Calculations on Cu substituting for Al at the Σ7 (321)[-111] symmetric tilt grain boundary in CsCl-type RuAl (1.0 solute atoms per nm²) with r²SCAN (remark: not checked against measurements) yield a segregation energy from the same sort of site in bulk RuAl (negative if bound) (most stable site) of -0.42 eV.

Calculations on a complex of substitutional F on the O site and substitutional Sc on the Mg site in MgO (Fm-3m) (charge 0, spin 1, about Cs symmetry, nucleus: Mg with 5 O at 2.03 to 2.14 Å, 2.93 Å from the atom with the most spin, mean of 2 alike) with DD-PBE0 on HSE06 geometries (remark: the ground state is unsure; the isotropic part lacks core polarization) yield an isotropic ²⁵Mg hyperfine coupling a of -34.4 MHz and an axial ²⁵Mg hyperfine coupling b (A∥ = a + 2b) of -1.58 MHz.

Calculations on hfac* + HCOOH* → Hhfac* + HCOO* on Ir(100) (Hhfac: hexafluoroacetylacetone (enol), hfac: hexafluoroacetylacetonate) with harmonic transition-state theory on optB88-vdW//rev-vdW-DF2 (remark: the same calculation in rev-vdW-DF2 missed its lab check on barriers) yield a log10 of the forward rate constant in s⁻¹ (200 °C, per site at unit coverages) of 11.6, a log10 of the forward rate constant in s⁻¹ (300 °C, per site at unit coverages) of 11.7, a log10 of the forward rate constant in s⁻¹ (400 °C, per site at unit coverages) of 11.7 and a log10 of the backward rate constant in s⁻¹ (300 °C, per site at unit coverages) of 7.3.

Calculations on a complex of substitutional Ag on the Zn site and substitutional Na on the Zn site in zincite (ZnO) (charge -1, spin 1/2, about Cs symmetry, nucleus: Zn with 4 O at 1.92 to 1.97 Å, 3.27 Å from the atom with the most spin, mean of 2 alike) with HSE (remark: sensitive to the k-mesh; the isotropic part lacks core polarization) yield a principal ⁶⁷Zn hyperfine value (smallest in size) of -6.37 MHz, a principal ⁶⁷Zn hyperfine value (middle in size) of -6.47 MHz and a principal ⁶⁷Zn hyperfine value (largest in size) of -8.56 MHz.